Calculated properties

Crystal, Case, Functional, Remark, Initial-state contribution to the Ru 3d5/2 core-level shift relative to Ru bonded to 4 O in gas-phase RuO4 [eV]
Cl–Ge(100)(2×1) with one Ge–Cl bond per dimer atom, "Ru atom (in O4Ru; bonded to 4 O) of reacted RuO4 (inserted into a surface bond), coverage 0.78 × 10¹⁴ cm⁻²", r²SCAN ΔSCF on r²SCAN+rVV10 geometries, not checked against measurements; other products may be lower; less sure for a transition metal in a compound, -4.19